Q: What does GGA-PBE give for the magnesium thallium indium hydride Mg$_{2}$TlInH$_{6}$ in P4/mmm (+1.2% biaxial strain parallel to (100))?
A: The cell length c is 16.28 Å, the theoretical density is 4.712 g/cm³, the average nearest-neighbour interatomic distance is 2.177 Å, the min. In–1NN distance is 2.829 Å, the distance from indium to the furthest atom in its first coordination sphere is 2.858 Å and the lattice strain perpendicular to the (100) planes is -0.873 %.

Q: What does revTPSS give for Ag3Au3Bi2 in Pm (at 1.5 GPa)?
A: The density of states within about 0.2 eV of the Fermi energy is 0.345 states/eV per atom.

Q: What does PBE0@PBE give for the barium lead zirconium oxide BaPbZr$_{2}$O$_{6}$ in Pmm2 (+1% axial strain in the [001] direction)?
A: The calculated band gap E$_{g}$ is 5.59 eV.

Task: estimate the HSE result for cubic diamond (C) (pressure: 1.5 GPa).
Answer: calculated minimum direct energy gap 7.101 eV
In experiments on C (diamond, Fd-3m) at ambient pressure, the smallest direct gap is 7.3 eV (Γ25'v to Γ15c).